First-principles data

Crystal  Space group  Functional  Rigidity modulus [GPa]  Modulus of elasticity in tension [GPa]  ν  ρ [g/cm³]  Incompressibility K [GPa]  Universal anisotropy factor A<sub>U</sub>  observed
YSc<sub>3</sub>Al<sub>8</sub>  P3m1  r2SCAN meta-GGA  70.7  169  0.19  3.28  91.5  0.05  -
monoclinic CoGe  C2/m  r2SCAN meta-GGA  95.7  241  0.26  8.42  164  0.36  density = 8.24 g/cm³ (Ni3Sn4 type, pycnometric)
SrRh<sub>6</sub>SiSb<sub>3</sub>  P-6m2  r2SCAN meta-GGA  73.1  191  0.31  9.54  164  0.11  -
LaCo2Ru  R-3m  r2SCAN meta-GGA  39.7  106  0.34  7.83  104  4.2  -